Y6AsSb5 (space group C2/m) / MACE-MPA-0 (machine-learned potential) / bulk modulus 60 GPa
AuCuGa2O4 (space group P-6m2) / PBEsol / bulk modulus 172 GPa
Yb2AgAuIn4 (space group Amm2) / PET-OMat-S (machine-learned potential) / bulk modulus 71 GPa
Ca3SiO (space group Pm-3m) / BEEF-vdW / bulk modulus 58 GPa
NbPtPd<sub>4</sub> (space group Cmmm) / r²SCAN / bulk modulus 206 GPa
PdSi<sub>3</sub>P<sub>2</sub> (space group P1) / PET-MAD-S 1.6 (machine-learned potential) / bulk modulus 107 GPa
Cd<sub>2</sub>SnSe<sub>4</sub> (space group I-4) / PET-OMAD-S (machine-learned potential) / bulk modulus 30 GPa
AlB2AsPSb (space group Cm) / PBEsol / bulk modulus 101 GPa
WPd<sub>5</sub>Cu<sub>4</sub> (space group P4/mmm) / PET-MAD-S 1.6 (machine-learned potential) / bulk modulus 165 GPa
La2RuNi3Si4 (space group P-4m2) / HISS / bulk modulus 137 GPa
In<sub>3</sub>BP<sub>4</sub> (space group Pmm2) / PET-OMAD-S (machine-learned potential) / bulk modulus 76 GPa
Ga<sub>2</sub>S<sub>2</sub>Te (space group I4<sub>1</sub>md) / r²SCAN / bulk modulus 30 GPa
Sc<sub>4</sub>CSe<sub>2</sub>S (space group Cmmm) / PET-MAD-S 1.6 (machine-learned potential) / bulk modulus 93 GPa
SiBiTe<sub>3</sub> (space group R-3) / PET-OMAD-S+D3(BJ) (machine-learned potential) / bulk modulus 35 GPa
AlGa<sub>5</sub>P<sub>2</sub>As<sub>4</sub> (space group C2/m) / SevenNet-l3i5 (machine-learned potential) / bulk modulus 68 GPa
HfRuCoAl (space group Imm2) / PET-OMat-S (machine-learned potential) / bulk modulus 185 GPa
Co4PdAl5 (space group P4/mmm) / PBEsol / bulk modulus 188 GPa
Pd<sub>4</sub>Cu<sub>5</sub> (space group I4/mmm) / PBEsol / bulk modulus 182 GPa
Co3Cu4 (space group R-3m) / EAM (force field) / bulk modulus 136 GPa
Ti<sub>5</sub>Ru<sub>4</sub>Pd (space group P4/mmm) / PBEsol / bulk modulus 218 GPa
Ti<sub>8</sub>Mn<sub>2</sub>Co<sub>5</sub>Rh (space group I4/mmm) / PET-OMat-S (machine-learned potential) / bulk modulus 165 GPa
Sr<sub>2</sub>CdTeO<sub>6</sub> (space group C2/m) / SevenNet-0+D3(BJ) (machine-learned potential) / bulk modulus 114 GPa
Ta<sub>10</sub>CuPd (space group P-1) / PET-OMat-S (machine-learned potential) / bulk modulus 191 GPa
BeZn<sub>3</sub>S<sub>4</sub> (space group P-43m) / LDA / bulk modulus 91 GPa